{"formula": "gas-phase reaction CH3C(CH2)OH → CH3CCH + H2O", "xc": "transition-state theory on ωB97M-V//PBE0-D3(BJ) with Lindemann falloff", "remark": "this method missed its lab check on main-group rates", "lg(k/s⁻¹) at 300 °C in 100 Pa of N₂": -16.1}
{"formula": "initially bare Ge(100), with buckled dimers (p(2×2)), after adsorbing 4.7 HCl per nm²", "case": "removal of one surface atom as GeCl4(g), 1.28 nm² cell", "xc": "HSE06//r2SCAN+rVV10", "remark": "not checked against measurements; a rebuilt layer, which a real surface needn't reach; an upper bound", "E_rem, lowest value among the sites found, any ligands sourced from the surface [eV]": 2.90}
{"formula": "monoclinic HfO2", "sg": "P21/c", "case": "In on Hf's site next to Si on Hf's site, charge -1, C1 symmetry, local vibrational mode: the 2nd highest of 2, mainly a stretch of O-Si", "xc": "r2SCAN", "remark": "may lie within the host's longitudinal optical band", "mode kinetic energy fraction on O at 1.66 Å from the defect's Si": 0.55, "kinetic energy distribution (KED) fraction for the Si atom in the defect": 0.23, "mode kinetic energy fraction on O at 1.70 Å from the defect's Si": 0.08}
{"formula": "zinc blende SiGe", "case": "substitutional Co impurity at the Si site (Co(Si)), atomically ordered alloy, net magnetization 1 μB/cell (q = 0), 2 μB/cell (q = -1)", "xc": "r2SCAN", "remark": "may be a broken-symmetry spin state; such values missed their lab check", "Franck–Condon energy EFC in final charge state 0, from the ground-state geometry of initial charge state -1 [eV]": 0.04, "Huang-Rhys parameter for charge state 0, from the relaxed geometry of charge state -1": 4.7, "1D effective phonon energy ħΩ, charge 0, 0/-1 CCD [meV]": 8, "Franck–Condon energy EFC in final charge state -1, from the ground-state geometry of initial charge state 0 [eV]": 0.06, "Huang-Rhys parameter for charge state -1, from the relaxed geometry of charge state 0": 4.2, "1D effective phonon energy ħΩ, charge -1, 0/-1 CCD [meV]": 13}